r2SCAN+rVV10 run on amorphous SiO2 with 4.1 OH groups per square nanometer, reaction O-H* + O-SiH2I* → (O)2SiH2* + HI (later ligand exchange; following O-H* + SiH2I2 → O-SiH2I* + HI; the grafted Si is bonded to one O of the surface), 1.45 nm² cell (remark: one patch of a glass that a learned potential made) finished: Bader atomic charge Q(Si) of the reacting atom in the transition-state structure = 2.90 e, Bader atomic charge Q(I) of the reacting atom in the transition-state structure = -0.59 e